Compound	Space group	Case	Theory	Remark	Result
Zr	P6₃/mmc, No. 194	interstitial Pd (Pdᵢ) diffusion	optB86b-vdW on r²SCAN geometries	not checked against measurements	solution energy at the highest saddle point, relative to bulk Pd 1.01 eV
interstitial O near the interface of SiO2 on Si(001) under 1.5% biaxial compression	-	0.1 Å into the Si from interface 1, bonded to 2 Si at charge 0, bonded to 2 Si at charge -2	HISS	one site in one model; its rebonding leaves an atom further out short of a bond; the same calculation in HSE06 missed its lab check	disproportionation energy U_eff for 2 D^q → D^(q+1) + D^(q−1), q = -1 -2.74 eV
Si0.5Ge0.5(100)-(2×1), with one H on each dimer atom, then modified (added O: 13.1 per nm²)	-	recoil ejection of OH from the surface, kick along the outward normal to the group OH as a whole, which has 1 O-Si bond to the surface and whose O lies 0.26 Å below the highest atom, 1.22 nm² cell at 0 K	r²SCAN+rVV10 on r²SCAN geometries	not checked against measurements	E_removal (neutral OH to infinite separation, unrelaxed) 5.89 eV
HfO₂:Be (3.12 cat%) in the monoclinic P21/c phase with compensating V_O on 1.56% of sites	-	clamped to the polar phase's (001) plane at 0% biaxial strain, in its own lowest orientation, one quasi-random Hf31BeO63 cell	DFT-PBEsol	not checked against measurements	total energy relative to the ferroelectric orthorhombic (Pca2_1) film -60.4 meV per formula unit
GaN	-	Fe-Zn pair (FeGa–ZnGa), in its lowest form at each charge	hybrid DFT (HSE06)	its two charges lie on unlike sites or axes; not checked against measurements	ε(0/-1) − E_VBM at ΔV/V = -1.5% (hydrostatic) 0.722 eV; ε(0/-1) − E_VBM at ΔV/V = +1.5% (hydrostatic) 0.681 eV; (0/-1) charge transition level above the VBM at -2% biaxial strain in the (001) plane 0.761 eV; (0/-1) charge transition level above the VBM at +2% biaxial strain in the (001) plane 0.521 eV; Fermi level above E_V at which the stable charge state changes between 0 and -1, for the lowest-energy defect orientation at -1% strain under uniaxial stress along [100] 0.711 eV; Fermi level above E_V at which the stable charge state changes between 0 and -1, for the lowest-energy defect orientation at +1% strain under uniaxial stress along [100] 0.677 eV
[Ir(C₆H₅N₃)(OH)(H₂O)₄]²⁺(aq)	-	octahedral, singlet, ligand bound by 1 ring N, protonated at ring N; ligand, in any protonation state: benzotriazole	B3LYP-D4/C-PCM with no outer waters	-	highest normal-mode frequency (harmonic) 3786 cm⁻¹
cubic Y2O3	Ia-3	F on O's site next to Hf on Y's site, charge -2, spin 1, on the Y site with 6 O at a mean 2.28 Å, about C1 symmetry	PBEsol on HSE06 geometries	-	total fluorine spin population 0.02 electrons; total hafnium spin population 0.15 electrons; total oxygen spin population 0.72 electrons; total yttrium spin population 1.11 electrons
Rh	Fm3̄m, No. 225	I randomly substituted for Rh, 2.9 per 100 lattice sites	DFT-PBEsol	-	density ρ 12.6 g/cm^3; (V − V_perfect)/V_perfect at equal number of lattice sites (uncertainty ≥ 0.5 pp) 1.7 %
c-In₂O₃	-	Na interstitial defect (Naᵢ), charge +1, no free-carrier scattering	PBEsol (partly with r²SCAN force constants) + T-matrix and Boltzmann transport	the same calculation in r2SCAN missed its lab check on dopants that give free carriers; the defect's scattering is probably a little low	300 K lattice thermal conductivity at a defect density of 1E17 cm-3 12.8 W/(m·K); lattice component of the thermal conductivity at 300 K with 1 × 10¹⁸ defects per cm³ 12.8 W/(m·K); lattice thermal conductivity at 300 K for a defect concentration of 1 × 10¹⁹ cm⁻³ 12.7 W/(m·K); lattice heat conductivity for 1 × 10²⁰ defects per cubic centimetre at 300 K 11.7 W/(m·K); phononic thermal conductivity at 300 K with 1 × 10²¹ defects per cubic centimetre 8.32 W/(m·K)
perovskite BaZrO3 with 1 Zr for Ba and 1 Ba vacancy in 8 formula units	-	lowest arrangement found, stress-free, space group Pmm2, pseudocubic axes a ≤ b ≤ c	DFT-PBEsol	the same calculation in PBEsol on the r2SCAN+rVV10 structure missed its lab check	ε_∞ along a 5.02; optical dielectric constant along the b axis 4.93; ε_∞ along c 4.73
N vacancy near the interface of SiO2 on Si3N4 (model 2)	-	6.3 Å into the amorphous Si3N4 from interface 2, at a site bonded to 3 Si	HISS	one site in one model; the same calculation in HSE06 missed its lab check	trap energy E_T − E_V for the +2/+1 transition, with respect to the a-Si₃N₄ valence band 1.47 eV; trap energy E_T − E_V for the +1/0 transition, with respect to the a-Si₃N₄ valence band 1.96 eV; trap energy E_T − E_V for the 0/-1 transition, with respect to the a-Si₃N₄ valence band 3.25 eV
single H₂O (molecular or dissociated into 2 OH) in a-GaZnO (Ga:Zn = 5:1)	-	mean over sites beside voids	HISS	a learned potential made the glass; not checked against measurements, and a related check on crystals missed	total energy of the two-hydroxyl configuration minus that of the molecular configuration 0.01 eV
hexagonal La₂O₃	P3̄m1, No. 164	Si-Y pair (SiLa–YLa), charge 0, spin 1/2, about Cs symmetry, nucleus: La with 7 O at 2.37 to 2.83 Å, 5.2 Å from the atom with the most spin	PBEsol on HSE06 geometries	this charge is never the stable one	∫(ρ↑ − ρ↓) dV over the atom's Voronoi cell 0.057 electrons
F-43m ZnSe with [As_Se] = 1.4×10²¹ cm⁻³ (6.25% of Se sites)	-	periodic array of neutral dopants, at the undoped r2SCAN lattice, no spin-orbit coupling	DFT (r2SCAN)	the same calculation in HSE06 missed its lab check	theoretical hole-induced band gap change in the pristine host (jellium model, equal carrier density) 0.037 eV; optical bandgap increase of the undoped host with as many holes in a homogeneous neutralizing background 0.463 eV; optical mass of the pristine host at the same hole density with compensating jellium 0.724 m₀; unscreened ħω_p (undoped host, same hole concentration in jellium) 1.62 eV
a-InGaO (In:Ga = 1:2)	-	Ga atom (bonded to 4 O at 1.78 to 1.93 Å), defect-free, quenched sample 6	r²SCAN with semicore states	such values missed their lab check; a learned potential made the glass	⁷¹Ga quadrupolar coupling constant C_Q 20.3 MHz
the reaction Al(CH3)3* → Al(CH3)2* + CH3* on Al/Co-terminated CoAl(110) precovered with 6.6 CH3 per nm²	-	0.91 nm² cell	RPBE//rev-vdW-DF2	the layer rearranges into a higher form than its reference, and a lower one may exist; only an estimate, as no saddle converged; DFT didn't follow the whole path	transition-state level on the energy profile, with the gas-phase reactant as zero 3.20 eV
GaAs	-	Si-vacancy pair (SiAs–VAs), charge +1, spin 1/2, about Cs symmetry, nucleus: As with 4 Ga at 2.45 to 2.48 Å, 2.46 Å from the atom with the most spin, mean of 2 alike	r²SCAN on HSE06 geometries	this charge is never the stable one; the isotropic part lacks core polarization; in a test radical the isotropic part was over 25% off the all-electron value	A_iso(⁷⁵As) 33.7 MHz; ⁷⁵As dipolar hyperfine coupling A_dip (A∥ = A_iso + 2A_dip) 13.6 MHz
wurtzite AlN with Ca on 16.7% of the cation sites and Si on 16.7% of the cation sites	-	(0001) film at +2% biaxial strain, one quasi-random Al32Ca8Si8N48 cell, lowest unconstrained path found for polarization reversal in 48 formula units	r²SCAN+rVV10	not checked against measurements	energy barrier for polarization reversal 65.6 meV per formula unit
the reaction H2O* → OH* + H* on Si-terminated MnP-type RhSi(011) (axes b < a < c) precovered with 12.6 Si per nm²	-	1.58 nm² cell	harmonic transition-state theory on optB88-vdW//rev-vdW-DF2	the same calculation in rev-vdW-DF2 missed its lab check on clean surfaces' barriers; the surface itself rearranges; the layer rearranges into a higher form than its reference, and a lower one may exist; the search may have missed a lower arrangement of the layer	log10 k_fwd (s⁻¹) at 200 °C 12.3; log10 k_fwd (s⁻¹) at 300 °C 12.4; log10 k_fwd (s⁻¹) at 400 °C 12.5; log₁₀(k_−1/s⁻¹), reverse step, per site with θ = 1 for each reacting adsorbate, T = 300 °C 1.8; log10 of the fraction of gas-phase collisions with the surface that lead to reaction at 300 °C -0.3
TiSi₂	Fddd, No. 70	isolated 2.98 nm thick (001) slab, with a the shortest axis and c the longest, 14 atomic layers, with 5.1 H atoms/nm² adsorbed in an ordered layer on the top face, 300 K, current along [100]	DFT (r2SCAN)	not checked against measurements	ballistic conductance normalised to width 20.7 G₀/nm; area-normalized ballistic conductance 0.538 ×10¹⁵ S/m²; ballistic conductance per unit area relative to bulk 0.804; fraction of bulk conductivity at the same constant scattering time 0.638; ballistic conductance normalised by that of the bare film for the same transport direction 0.988
RuOF₄(ads) → RuF₄(ads) + O(ads) on Ru(0001) at a C₂H₅ precoverage of 4.9 nm⁻²	-	1.02 nm² cell	harmonic transition-state theory on RPBE//rev-vdW-DF2	the layer has a lower arrangement that the search missed; the saddle has no imaginary mode on a rigid slab; the search may have missed a lower arrangement of the layer; may be too fast, as any rise to the separated fragments isn't counted	log10 k_fwd (s⁻¹) at 200 °C 10.4; log10 k_fwd (s⁻¹) at 300 °C 10.8; log10 k_fwd (s⁻¹) at 400 °C 11.1
bare Mo(110) surface	-	N atom (bonded to 2 C and Zr) of intact adsorbed Zr(NEtMe)4, coverage 0.65 per nm²	r²SCAN+rVV10	-	d(N–C) 1.45 Å; d(N–Zr) 2.11 Å; z coordinate relative to the highest non-hydrogen atom of the slab without adsorbate 4.8 Å
polar Pca2_1 HfO₂(001) slab between the (110) faces of two tungsten electrodes shorted together	-	8 cation planes thick, bcc W strained to fit the film, abrupt single-domain model, polarization counted from cubic fluorite, with 1/2 H added for each outermost cation at its top interface, polarized toward the top interface	RPBE on r²SCAN+rVV10 geometries	not checked against measurements; includes any change in the interface's reconstruction	interface hydrogenation energy with respect to the stoichiometric interface and H₂ at 0 K, with no corrections applied -0.41 eV per H added
Ge(111) with a single hydrogen atom chemisorbed on each first-layer germanium atom	-	etch step (*Ge)SiHCl2 + HCl(g) → *GeH + SiHCl3(g) (HCl breaking the last Si-Ge back bond), 1.25 nm² cell	r²SCAN+rVV10	-	zero-point energy correction to the barrier relative to the adsorbed reactant -0.03 eV; ZPE(TS) − ZPE(separated reactants) -0.02 eV; zero-point vibrational energy (ZPVE) correction to the pre-reaction adsorption energy 0.02 eV; ΔE_ZPE (separated reactants → separated products) 0.05 eV